First-principles data

PBEsol gives zinc blende AlP (space group F-43m) a volume of 21 Å³ per atom.
PBEsol+U gives the point defect In_Sn in normal spinel Mg2O4Sn (space group Fd-3m) (substituted fraction x = 1/4) (remark: doubtful: the moment doesn't fit the electron count, so bands are partly filled on this k-mesh) a net spin moment of the cell of 0.849 μB and a largest spin moment on one atom of 0.129 μB.
MACE-MPA-0 (machine-learned potential) predicts that Al2GaInO6 (space group R3) has a bulk modulus of 192 GPa.
PW91 gives the (10-10) surface of LiAg (space group P63/mmc) (12.7 Å film) a work function of 3.2 eV.